Simulation summary

compound	symmetry	case	method	remark	result
Ca4NiO6	No. 167	nickel on the calcium site, site at 0 0 0.25, multiplicity 6, Wyckoff letter a	r²SCAN with HSE06 band edges	further charges may be stable	(0/+) thermodynamic transition level above the valence band edge 1.38 eV; (0/+) thermodynamic transition level below the conduction band edge 1.67 eV
O0.6667Zr0.3333 glass	-	platinum interstitial, averaged over sites	DFT-r2SCAN	the same calculation in HSE06 failed its lab check; a learned potential made the glass	(2+/3+) thermodynamic transition level above the valence band edge 0.42 eV; (+/2+) thermodynamic transition level above the valence band edge 2.40 eV; (0/+) thermodynamic transition level above the valence band edge 1.59 eV; (−/0) thermodynamic transition level above the valence band edge 3.65 eV
alpha-quartz GeO2	No. 152	pair made of phosphorus on the germanium site and yttrium on the germanium site	DFT-HSE06	-	(0/+) thermodynamic transition level above the valence band edge 1.28 eV; (0/+) thermodynamic transition level below the conduction band edge 4.27 eV
melilite-type Ba2MgGe2O7	-	germanium on the magnesium site	r²SCAN with HSE06 band edges	further charges may be stable	(0/2+) thermodynamic transition level above the valence band edge 3.79 eV; (0/2+) thermodynamic transition level below the conduction band edge 1.73 eV
MgCd3Te4	I-42m	interstitial Cd	r²SCAN+rVV10 with HSE06 band edges	further charges may be stable	(0/2+) thermodynamic transition level above the valence band edge 1.51 eV; (0/2+) thermodynamic transition level below the conduction band edge 0.50 eV
Cu2HgSiSe3S	Cm	Se vacancy, site 2a at 0.64 0 0.21	DD-RSH-CAM	-	(0/2+) thermodynamic transition level above the valence band edge 0.47 eV; (0/2+) thermodynamic transition level below the conduction band edge 0.97 eV; (−/0) thermodynamic transition level above the valence band edge 1.26 eV; (−/0) thermodynamic transition level below the conduction band edge 0.18 eV
beta-Si3N4	-	erbium on the silicon site	r²SCAN with HSE06 band edges	4f levels left out	(−/0) thermodynamic transition level above the valence band edge 0.68 eV; (−/0) thermodynamic transition level below the conduction band edge 5.09 eV
ordered GeSe0.75S0.25	No. 31	sulfur vacancy defect	DFT-HSE06	further charges may be stable; By its imaginary polar vibration the perfect crystal would distort at 0 K, and these numbers are for the undistorted form	(0/+) thermodynamic transition level above the valence band edge 0.03 eV; (0/+) thermodynamic transition level below the conduction band edge 1.14 eV